{"compound": "La2Zn", "space_group": "I4/mcm, tetragonal", "method": "r²SCAN", "total magnetic moment per atom [μ_B/atom]": 0.00}
{"compound": "Mo2Al3B10", "space_group": "C2/m, monoclinic", "method": "r²SCAN", "total magnetic moment per atom [μ_B/atom]": 0.00}
{"compound": "AgInTe2 (silver indium telluride)", "space_group": "R-3m, rhombohedral", "method": "r²SCAN", "total magnetic moment per atom [μ_B/atom]": 0.00}
{"compound": "LiC2O2", "space_group": "C2/m, monoclinic", "method": "r²SCAN", "total magnetic moment per atom [μ_B/atom]": 0.00}
{"compound": "HfNbHS4", "space_group": "P3m1", "method": "r2SCAN+D4", "total magnetic moment per atom [μ_B/atom]": 0.00}
{"compound": "AgCuGa2O4", "space_group": "R-3m", "method": "r²SCAN", "total magnetic moment per atom [μ_B/atom]": 0.00}
{"compound": "ZrNbGa6", "space_group": "P4/mmm, tetragonal", "method": "GGA-PBEsol", "total magnetic moment per atom [μ_B/atom]": 0.00}
{"compound": "BaMg2Se3", "space_group": "Cc, monoclinic", "method": "GGA-PBEsol", "total magnetic moment per atom [μ_B/atom]": 0.00}
{"compound": "ZrReSi", "space_group": "P-62m, hexagonal", "method": "GGA-PBE", "total magnetic moment per atom [μ_B/atom]": 0.00}
{"compound": "Ta2MoB4", "space_group": "Immm, orthorhombic", "method": "r²SCAN", "total magnetic moment per atom [μ_B/atom]": 0.00}
{"compound": "YGaC", "space_group": "Cmcm, orthorhombic", "method": "r²SCAN", "total magnetic moment per atom [μ_B/atom]": 0.00}
{"compound": "VOsSb", "space_group": "F-43m, cubic", "method": "r²SCAN", "total magnetic moment per atom [μ_B/atom]": 0.00}
{"compound": "Rh2CuH2", "space_group": "I4/mmm, tetragonal", "method": "r²SCAN", "total magnetic moment per atom [μ_B/atom]": 0.16}
{"compound": "KCuO", "space_group": "I4/mmm, tetragonal", "method": "HSE06", "total magnetic moment per atom [μ_B/atom]": 0.00}
{"compound": "LiVAs", "space_group": "Pnma, orthorhombic", "method": "r²SCAN", "total magnetic moment per atom [μ_B/atom]": 0.00}
{"compound": "K2TcH9", "space_group": "P-62m, hexagonal", "method": "r²SCAN", "total magnetic moment per atom [μ_B/atom]": 0.00}
{"compound": "AuGeAs2Te5", "space_group": "P2/m", "method": "r2SCAN+rVV10", "total magnetic moment per atom [μ_B/atom]": 0.00}
{"compound": "KNaSn", "space_group": "P6_3/mmc, hexagonal", "method": "r2SCAN+rVV10", "total magnetic moment per atom [μ_B/atom]": 0.00}
{"compound": "BaPb2F6", "space_group": "I4/mmm, tetragonal", "method": "r2SCAN+rVV10", "total magnetic moment per atom [μ_B/atom]": 0.00}
{"compound": "Ni2Si", "space_group": "Fm-3m", "method": "r²SCAN", "total magnetic moment per atom [μ_B/atom]": 0.00}
{"compound": "InGa2Se3", "space_group": "C2/m", "method": "rev-vdW-DF2", "total magnetic moment per atom [μ_B/atom]": 0.00}
{"compound": "Rb2SbP", "space_group": "P212121", "method": "r2SCAN+rVV10", "total magnetic moment per atom [μ_B/atom]": 0.00}
{"compound": "KAgBi3", "space_group": "I4mm, tetragonal", "method": "r²SCAN", "total magnetic moment per atom [μ_B/atom]": 0.00}
{"compound": "CaCuGa", "space_group": "Pnma, orthorhombic", "method": "r2SCAN+rVV10", "total magnetic moment per atom [μ_B/atom]": 0.00}
{"compound": "K2C2O4 (dipotassium oxalate)", "space_group": "Cmmm, orthorhombic", "method": "r²SCAN", "total magnetic moment per atom [μ_B/atom]": 0.00}
{"compound": "Yb2OF2", "space_group": "P-3m1", "method": "r²SCAN", "total magnetic moment per atom [μ_B/atom]": 0.00}
{"compound": "NH4(Cl2)2Cl", "space_group": "I-42m, tetragonal", "method": "optB86b-vdW", "total magnetic moment per atom [μ_B/atom]": 0.00}
{"compound": "MoSe2O7", "space_group": "P1, triclinic", "method": "r2SCAN+rVV10", "total magnetic moment per atom [μ_B/atom]": 0.00}
{"compound": "Ba2Al2GeSi", "space_group": "P-6m2, hexagonal", "method": "r2SCAN+rVV10", "total magnetic moment per atom [μ_B/atom]": 0.00}
{"compound": "Na5SbF4", "space_group": "P-3m1, trigonal", "method": "r2SCAN+rVV10", "total magnetic moment per atom [μ_B/atom]": 0.00}
{"compound": "La2CBr2", "space_group": "P-3m1, trigonal", "method": "r2SCAN+rVV10", "total magnetic moment per atom [μ_B/atom]": 0.00}
{"compound": "SnF", "space_group": "R-3m, rhombohedral", "method": "vdW-DF-cx", "total magnetic moment per atom [μ_B/atom]": 0.00}